Crystal & Space group & Method & Remark & Highest-frequency Γ mode without LO–TO splitting [cm^-1] \\
\hline
Ta6Cr5Mn & Immm & DFT-PBEsol & without LO-TO splitting & 292 \\
tetragonal Ni$_{3}$PdFe$_{2}$Mn$_{2}$ & #123 & DFT-PBEsol & without LO-TO splitting & 279 \\